Compound; Symmetry; Case; Theory; Remark; Result; measured
BiCaO2I; #107; at the lattice parameters of PbBiO2I; DFT (PBEsol); -; "absorption edge at α = 10 μm⁻¹ 2.874 eV; reflectance R at λ = 589 nm 22.75 %; refractive index n (λ = 589 nm) 2.823; extinction coefficient at 589 nm 0.031; refractive index n (λ = 193 nm) 1.723; extinction coefficient at 193 nm 1.639"; -
HgMg5O6; #187; -; PBE0-1/3; doubtful: the result may have an error that comes from the set-up or the analysis; "absorption edge at α = 10 μm⁻¹ 2.494 eV; reflectance R at λ = 589 nm 11.10 %; refractive index n (λ = 589 nm) 1.999"; -
BVO (BiVO4); #5; -; hybrid DFT (HSE06); -; "absorption edge at α = 10 μm⁻¹ 4.787 eV; reflectance R at λ = 589 nm 11.91 %; refractive index n (λ = 589 nm) 2.054; extinction coefficient at 589 nm 0.000; refractive index n (λ = 193 nm) 2.194; extinction coefficient at 193 nm 1.064"; BiVO4 (phase not stated): refractive index = 2.45 (at 670 nm, mean index)
CaMg2NP; P4/mmm; -; DFT (r2SCAN); -; "absorption edge at α = 10 μm⁻¹ 1.944 eV; reflectance R at λ = 589 nm 28.61 %; refractive index n (λ = 589 nm) 3.197; extinction coefficient at 589 nm 0.545; refractive index n (λ = 193 nm) 1.367; extinction coefficient at 193 nm 2.065"; -
lithium niobate (LiNbO3); #99; -; hybrid DFT (HSE06); -; "absorption edge at α = 10 μm⁻¹ 5.311 eV; reflectance R at λ = 589 nm 10.98 %; refractive index n (λ = 589 nm) 1.991; extinction coefficient at 589 nm 0.000; refractive index n (λ = 193 nm) 2.965; extinction coefficient at 193 nm 0.613"; LiNbO3 (trigonal, R3c): refractive index = 2.286 (at 633 nm)
SnCdSe2; Pmmn; -; optPBE-vdW; -; "absorption edge at α = 10 μm⁻¹ 1.341 eV; reflectance R at λ = 589 nm 49.01 %; refractive index n (λ = 589 nm) 4.180; refractive index n (λ = 193 nm) 1.270; extinction coefficient at 193 nm 1.655"; -
Li2TiTeO6; Fm-3m; -; hybrid DFT (HSE06); -; "absorption edge at α = 10 μm⁻¹ 4.913 eV; reflectance R at λ = 589 nm 10.74 %; refractive index n (λ = 589 nm) 1.975; extinction coefficient at 589 nm 0.000; refractive index n (λ = 193 nm) 1.542; extinction coefficient at 193 nm 1.085"; -
CaMg2NBi; #123; at the lattice parameters of CaMg2NSb; DFT (r2SCAN); -; "absorption edge at α = 10 μm⁻¹ 1.349 eV; reflectance R at λ = 589 nm 34.91 %; refractive index n (λ = 589 nm) 3.690; extinction coefficient at 589 nm 0.824; refractive index n (λ = 193 nm) 1.312; extinction coefficient at 193 nm 1.897"; -
MgSr2Se3; #71; -; revM06; -; "absorption edge at α = 10 μm⁻¹ 5.314 eV; reflectance R at λ = 589 nm 13.42 %; refractive index n (λ = 589 nm) 2.156; extinction coefficient at 589 nm 0.000; refractive index n (λ = 193 nm) 2.626; extinction coefficient at 193 nm 1.351"; -
beryllium telluride (BeTe); #136; -; mBJ; -; "absorption edge at α = 10 μm⁻¹ 4.148 eV; reflectance R at λ = 589 nm 20.79 %; refractive index n (λ = 589 nm) 2.676; extinction coefficient at 589 nm 0.000; refractive index n (λ = 193 nm) 1.843; extinction coefficient at 193 nm 2.900"; BeTe (F-43m): refractive index = 2.65 (at 589 nm)
α-sodium aluminate; #166; -; WC; -; "absorption edge at α = 10 μm⁻¹ 5.706 eV; reflectance R at λ = 589 nm 7.535 %; refractive index n (λ = 589 nm) 1.757; extinction coefficient at 589 nm 0.000; refractive index n (λ = 193 nm) 1.996; extinction coefficient at 193 nm 0.234"; NaAlO2 (Pna21): refractive index = 1.566 (at 589 nm)
cubic double perovskite strontium aluminum niobate; -; -; GW (G0W0 from HSE06); -; "absorption edge at α = 10 μm⁻¹ 6.024 eV; reflectance R at λ = 589 nm 11.08 %; refractive index n (λ = 589 nm) 1.998; extinction coefficient at 589 nm 0.000; refractive index n (λ = 193 nm) 3.111; extinction coefficient at 193 nm 0.569"; -
Sn2CaS3; #139; -; DFT (r2SCAN); doubtful: the k-mesh, or the interpolation on it, may be too coarse; absorption edge at α = 10 μm⁻¹ 0.788 eV; -
Be2TeO; #65; -; SOGGA11-X; -; "absorption edge at α = 10 μm⁻¹ 5.550 eV; reflectance R at λ = 589 nm 15.56 %; refractive index n (λ = 589 nm) 2.303; extinction coefficient at 589 nm 0.000; refractive index n (λ = 193 nm) 3.272; extinction coefficient at 193 nm 0.628"; -
LuAgF4; P4/mmm; -; DFT (r2SCAN); -; "absorption edge at α = 10 μm⁻¹ 6.386 eV; reflectance R at λ = 589 nm 5.727 %; refractive index n (λ = 589 nm) 1.629; extinction coefficient at 589 nm 0.000; refractive index n (λ = 193 nm) 1.894; extinction coefficient at 193 nm 0.158"; -